DFT results

Crystal, Symmetry, System, Theory, Remark, Result
monoclinic HfO2, P21/c, "vanadium (V, which isn't a vacancy) on Hf's site, charge +2, spin 1/2, about C1 symmetry, nucleus: Hf with 7 O at 2.02 to 2.25 Å, 2.2 Å from the atom with the most spin", HSE, "hardly checked against measurements for such a metal; a lower, rearranged state exists; the isotropic part lacks core polarization", A_iso(¹⁷⁷Hf) -13.6 MHz; axial part (A∥ − A_iso)/2 of the ¹⁷⁷Hf hyperfine tensor -0.76 MHz
"hydroxylated α-cristobalite SiO2(101) (single silanols, 4.9 OH/nm²)", -, "band of the bend of OH bonded to Si (mixed with the Si-O stretch of O bonded to Hf and Si; the higher in wavenumber of 2 such; one mode per cell) at the reacting site before the step O-Hf(C5H5)(OH)2* + H2O → O-Hf(OH)3* + CpH (earlier: HfCp(NMe2)3 binds at O-H and loses NMe2 as HNMe2, then H2O replaces the grafted group's NMe2 with OH, releasing HNMe2 (twice)), 1.6 nm² cell", r2SCAN+rVV10, not checked against measurements, infrared band strength per cell for out-of-plane polarisation 240 km/mol